compound, case, theory, remark, harmonic frequency ω [cm⁻¹]
α-cristobalite SiO2(101) with 4.9 single silanols per nm², "band of the Hf-Cl stretch of Cl bonded to Hf (the higher in wavenumber of 2 such; one mode per cell) at the reacting site after the step Ta-O-H* + HfCl4 → Ta-O-HfCl3* + HCl (earlier: TaCl5 binds at O-H and loses Cl as HCl, then H2O replaces the grafted group's Cl with OH, releasing HCl (four times)), 1.6 nm² cell", rev-vdW-DF2, "such values missed their lab check in r2SCAN+rVV10; the product may have lower forms; less sure, as it couples to atoms that were held", 374